Calculated properties

Calculations on the In-Si pair (In_Hf–Si_Hf) in monoclinic HfO2 with PBE0 (remark: the host may rearrange around In_Hf–Si_Hf(+1)) yield an ε(+/0) − Ev of 0.81 eV.
Calculations on S vacancy in Ca2P2S6 (P21/c) (site 4e at 0.27 0.69 0.95) with r2SCAN with HSE06 band edges (remark: further charges may be stable) yield a PL band width W(300 K) for electron capture by the +1 state of 0.55 eV.
Calculations on the (10-11) surface of Bi2CoAlO6 (R3) (ending in half a plane of O over Bi, O, O and Al and, on the other side, ending in half a plane of O over Co, O and O) with r2SCAN+U yield a surface energy averaged over both terminations of 1.50 J/m² and a half the trace of the mean surface stress tensor (tensile positive) of -0.9 N/m.
Calculations on TlCl2(001) surface (#88) (Cl termination above Tl) with r2SCAN+rVV10 yield a specific surface energy of 0.19 J/m².
With r2SCAN, we obtain for Zr3C2N(10-11) surface (#164) (half a layer of Zr termination above C, Zr and N) an outward relaxation of surface Zr atoms relative to the slab center of -0.05 angstrom.
With r2SCAN+rVV10 with HSE06 band edges, we obtain for In on Cd's site in Cd4Te3Se (Pmm2) (site 1a at 0 0 0) an ε(+/0) − Ev of 1.38 eV and an Ec − ε(+/0) of 0.01 eV.
Calculations on the (001) surface of BaNi2S4 (P21/m) (ending in half a plane of BaS over BaS, from the bulk band edges) with HSE06 yield a VBM depth below vacuum of 4.67 eV.
With HSE06, we obtain for a native O interstitial in Ca6K2Si4O15 (#13) (remark: further charges may be stable) an ε(2+/0) − Ev of 0.83 eV, an Ec − ε(2+/0) of 5.83 eV, an ε(0/2-) − Ev of 2.80 eV and an Ec − ε(0/2-) of 3.85 eV.
With r2SCAN, we obtain for InPd2Hf2Sb(001) surface (#122) (2 Pd termination above Hf2InSb) an electron work function of 3.86 eV.
With r2SCAN, we obtain for the (100) surface of GdSi (Pnma) (ending in Gd over Si) an isotropic part of the surface stress tensor (positive for tension) of 1.1 N/m.
With r2SCAN+rVV10 with HSE06 band edges, we obtain for Mg substituting for Pr in Pr3Rb3P4S16 (#2) (2i Wyckoff site with reduced coordinates (0.25, 0.47, 1.0)) (remark: further charges may be stable) a N_unpaired (excluding 4f, q = 0) of 1 and a N_unpaired (excluding 4f, q = -1) of 0.00.
Calculations on the (100) surface of ThNiSn (F-43m) (ending in half a plane of Ni over ThSn, from the bulk band edges) with HSE06 yield an EA of 3.66 eV.
With r2SCAN with HSE06 band edges, we obtain for an O vacancy defect in BiSrO3 (#15) (8f site at (0.18, 0.03, 0.37), in equilibrium with the host's decomposition products) (remark: further charges may be stable) a formation energy (EF = Eg/2) of 1.26 eV.
With HSE06, we obtain for the Re-vacancy pair (Re_W–v_W) in 2H-WSe2 (#194) an ε(0/-) − Ev of 0.49 eV, an Ec − ε(0/-) of 0.95 eV, an ε(-/2-) − Ev of 0.99 eV and an Ec − ε(-/2-) of 0.46 eV.
Calculations on CsCN5(011) surface (#14) (N termination above CsN, from the bulk band edges) with r2SCAN yield an EA of 3.57 eV.
Calculations on Ti on In's site next to Zn on In's site in bixbyite In2O3 (Ia-3) with HSE06 (remark: the host may rearrange around Ti_In–Zn_In(+2); the host may rearrange around Zn_In(+1)) yield a binding energy of the complex (> 0 is attractive) for (Ti_In-Zn_In)^{••} formed from Ti_In^{•} + Zn_In^{•} of -0.10 eV.
With r2SCAN, we obtain for pyrite-type ZnS2(210) surface (half a layer of Zn termination above S) a specific surface energy of 0.40 J/m².
With r2SCAN+rVV10 with HSE06 band edges, we obtain for a Se antisite on the Sb site in orthorhombic Sb2Se3 (4c site (0.03, 0.25, 0.17), most favorable growth conditions for this defect) (remark: further charges may be stable) a defect formation energy of the +1 charge state for EF at the valence band edge of 0.34 eV, a defect formation energy of the 0 charge state for EF at the valence band edge of 0.88 eV and a defect formation energy of the -1 charge state for EF at the valence band edge of 1.32 eV.
Calculations on the (110) surface of Co5Ga3 (Cmmm) (ending in CoGa over 2 Co) with r2SCAN yield an electron work function of 4.59 eV.
Calculations on AlCu7(110) surface (#225) (half a layer of Cu termination above Cu3Al) with r2SCAN yield an outward relaxation of surface Cu atoms relative to the slab center of -0.21 angstrom.
Calculations on interstitial H in Cs4Mg3H10 (Cmce) with r2SCAN with HSE06 band edges yield a ZPL (h⁺ capture at q = -1) of 2.52 eV, a dFC (hole capture, initial charge state -1) of 1.49 eV, a vertical emission energy for radiative hole capture by the -1 state of 1.03 eV and a full width at half maximum of the emission band at 300 K for hole capture at charge -1 of 0.72 eV.
With r2SCAN+rVV10 with HSE06 band edges, we obtain for Mg substituting for Ga in Ga5As3Se3 (#25) (Wyckoff site 2g, x = 0, y = 0.34, z = 0.01) (remark: further charges may be stable) an ε(0/-) − Ev of 0.54 eV and an Ec − ε(0/-) of 0.93 eV.
With HSE06, we obtain for BiGaPd2Zr2(001) surface (#122) (half a layer of Pd termination above Zr, from the bulk band edges) an EA of 3.70 eV.
With r2SCAN, we obtain for the F-Mg pair (F_O–Mg_Hf) in ordered Hf0.5Zr0.5O2 (#7) (ordered arrangement of the alloy atoms) a metastable ε(0/-) − Ev of 0.11 eV.